Calculated properties

When gaseous Ti(OMe)4(OMe2) (name: (dimethyl ether)tetramethoxotitanium) is calculated with G0W0@ωB97X-D3(BJ)//ωB97X-D3(BJ) (remark: not checked against measurements), the IE of occupied level 19, numbered from the top with degenerate levels merged is 23.7 eV, the IE of occupied level 20, numbered from the top with degenerate levels merged is 29.5 eV and the IE of occupied level 21, numbered from the top with degenerate levels merged is 32.3 eV.
We ran G0W0@ωB97X-D3(BJ)//ωB97X-D3(BJ) on gaseous SiF3(OPh) (name: trifluoro(phenoxy)silane) and found that its IE of occupied level 19, numbered from the top with degenerate levels merged is 19.9 eV.
When gaseous GeH(NMe2)2 (name: bis(dimethylamido)hydridogermanium) is calculated with G0W0@ωB97X-D3(BJ)//ωB97X-D3(BJ) (remark: not checked against measurements), the IE of occupied level 19, numbered from the top with degenerate levels merged is 22.8 eV and the IE of occupied level 20, numbered from the top with degenerate levels merged is 27.4 eV.
When gaseous CrOBr3 (name: tribromooxochromium) is calculated with G0W0@ωB97X-D3(BJ)//ωB97X-D3(BJ) (remark: not checked against measurements), the IE of occupied level 19, numbered from the top with degenerate levels merged is 24.6 eV and the IE of occupied level 20, numbered from the top with degenerate levels merged is 29.8 eV.
When gaseous BMe2(acac) (name: (acetylacetonato)dimethylborane) is calculated with G0W0@ωB97X-D3(BJ)//ωB97X-D3(BJ) (remark: not checked against measurements), the IE of occupied level 19, numbered from the top with degenerate levels merged is 21.2 eV, the IE of occupied level 20, numbered from the top with degenerate levels merged is 22.2 eV, the IE of occupied level 21, numbered from the top with degenerate levels merged is 23.3 eV, the IE of occupied level 22, numbered from the top with degenerate levels merged is 24.6 eV, the IE of occupied level 23, numbered from the top with degenerate levels merged is 25.4 eV and the IE of occupied level 24, numbered from the top with degenerate levels merged is 32.1 eV.
When gaseous RuCl2(OH) (name: dichloro(hydroxo)ruthenium) is calculated with G0W0@ωB97X-D3(BJ)//ωB97X-D3(BJ) (remark: not checked against measurements; a ground state's spin is unsure), the IE of occupied level 19, numbered from the top with degenerate levels merged is 18.1 eV, the IE of occupied level 20, numbered from the top with degenerate levels merged is 24.8 eV and the IE of occupied level 21, numbered from the top with degenerate levels merged is 31.2 eV.
When gaseous Rh(C5Me5)(CO) (name: carbonyl(pentamethylcyclopentadienyl)rhodium) is calculated with G0W0@ωB97X-D3(BJ)//ωB97X-D3(BJ) (remark: not checked against measurements; a ground state's spin is unsure), the IE of occupied level 19, numbered from the top with degenerate levels merged is 17.7 eV, the IE of occupied level 20, numbered from the top with degenerate levels merged is 20.1 eV, the IE of occupied level 21, numbered from the top with degenerate levels merged is 23.0 eV, the IE of occupied level 22, numbered from the top with degenerate levels merged is 24.4 eV, the IE of occupied level 23, numbered from the top with degenerate levels merged is 27.0 eV and the IE of occupied level 24, numbered from the top with degenerate levels merged is 33.2 eV.
When gaseous IrOCl4 (name: tetrachlorooxoiridium) is calculated with G0W0@ωB97X-D3(BJ)//ωB97X-D3(BJ) (remark: not checked against measurements), the IE of occupied level 19, numbered from the top with degenerate levels merged is 24.8 eV, the IE of occupied level 20, numbered from the top with degenerate levels merged is 26.4 eV, the IE of occupied level 21, numbered from the top with degenerate levels merged is 30.8 eV and the IE of occupied level 22, numbered from the top with degenerate levels merged is 31.9 eV.
When gaseous MoCpF (name: (cyclopentadienyl)fluoromolybdenum) is calculated with G0W0@ωB97X-D3(BJ)//ωB97X-D3(BJ) (remark: not checked against measurements), the IE of occupied level 19, numbered from the top with degenerate levels merged is 34.3 eV.
We ran G0W0@ωB97X-D3(BJ)//ωB97X-D3(BJ) on gaseous Ti(NEtMe)3 (name: tris(ethylmethylamido)titanium) (remark: not checked against measurements) and found that its IE of occupied level 19, numbered from the top with degenerate levels merged is 19.0 eV, its IE of occupied level 20, numbered from the top with degenerate levels merged is 21.2 eV, its IE of occupied level 21, numbered from the top with degenerate levels merged is 23.7 eV and its IE of occupied level 22, numbered from the top with degenerate levels merged is 26.8 eV.
We ran G0W0@ωB97X-D3(BJ)//ωB97X-D3(BJ) on gaseous Cu(dmae)2 (name: bis(2-dimethylaminoethoxo)copper) (remark: not checked against measurements) and found that its IE of occupied level 19, numbered from the top with degenerate levels merged is 12.4 eV, its IE of occupied level 20, numbered from the top with degenerate levels merged is 12.5 eV, its IE of occupied level 21, numbered from the top with degenerate levels merged is 12.7 eV, its IE of occupied level 22, numbered from the top with degenerate levels merged is 12.7 eV, its IE of occupied level 23, numbered from the top with degenerate levels merged is 12.9 eV and its IE of occupied level 24, numbered from the top with degenerate levels merged is 13.1 eV.
When gaseous MoCp2Cl2 (name: dichlorobis(cyclopentadienyl)molybdenum) is calculated with G0W0@ωB97X-D3(BJ)//ωB97X-D3(BJ) (remark: not checked against measurements), the IE of occupied level 19, numbered from the top with degenerate levels merged is 22.4 eV, the IE of occupied level 20, numbered from the top with degenerate levels merged is 23.4 eV and the IE of occupied level 21, numbered from the top with degenerate levels merged is 27.8 eV.
When gaseous LaCl3(py) (name: trichloro(pyridine)lanthanum) is calculated with G0W0@ωB97X-D3(BJ)//ωB97X-D3(BJ) (remark: not checked against measurements), the IE of occupied level 19, numbered from the top with degenerate levels merged is 26.6 eV, the IE of occupied level 20, numbered from the top with degenerate levels merged is 26.6 eV, the IE of occupied level 21, numbered from the top with degenerate levels merged is 26.7 eV and the IE of occupied level 22, numbered from the top with degenerate levels merged is 30.6 eV.
We ran G0W0@ωB97X-D3(BJ)//ωB97X-D3(BJ) on gaseous SnH2Ph (name: dihydrido(phenyl)tin) (remark: not checked against measurements) and found that its IE of occupied level 19, numbered from the top with degenerate levels merged is 26.3 eV.
When gaseous Ni(allyl)(hfac) (name: (allyl)(hexafluoroacetylacetonato)nickel) is calculated with G0W0@ωB97X-D3(BJ)//ωB97X-D3(BJ) (remark: not checked against measurements), the IE of occupied level 19, numbered from the top with degenerate levels merged is 15.9 eV, the IE of occupied level 20, numbered from the top with degenerate levels merged is 16.5 eV, the IE of occupied level 21, numbered from the top with degenerate levels merged is 16.9 eV, the IE of occupied level 22, numbered from the top with degenerate levels merged is 16.9 eV, the IE of occupied level 23, numbered from the top with degenerate levels merged is 17.1 eV and the IE of occupied level 24, numbered from the top with degenerate levels merged is 17.1 eV.
We ran G0W0@ωB97X-D3(BJ)//ωB97X-D3(BJ) on gaseous Mo(EtCp)2 (name: bis(ethylcyclopentadienyl)molybdenum) (remark: not checked against measurements) and found that its IE of occupied level 19, numbered from the top with degenerate levels merged is 15.1 eV, its IE of occupied level 20, numbered from the top with degenerate levels merged is 15.6 eV, its IE of occupied level 21, numbered from the top with degenerate levels merged is 16.5 eV, its IE of occupied level 22, numbered from the top with degenerate levels merged is 17.4 eV, its IE of occupied level 23, numbered from the top with degenerate levels merged is 17.8 eV and its IE of occupied level 24, numbered from the top with degenerate levels merged is 20.3 eV.